A P_i× center in Ti4P3 (space group I-43d, No. 220) (supercell of 28 atoms) was studied in vdW-DF-C09, where its electronic density of states near the Fermi level (within about 0.4 eV) equals 0.667 states/eV per atom.

Within r2SCAN, the (010) surface of TiSnSb (space group Fddd, No. 70) (12.1-Å-thick slab) is found to have an electronic density of states near the Fermi level (within about 0.2 eV) of 0.599 states/eV per atom.